monoclinic hafnia, Br dopant on an O site, substitutional on Wyckoff letter e (multiplicity 4), CN(Hf) = 3, CN(O) = 1, overall mean neighbour distance 2.19 Å by DD-RSH-CAM (remark: a lower state may be missing; this method missed its lab check on levels) -> emission width at 300 K (hole capture at charge 0) 0.63 eV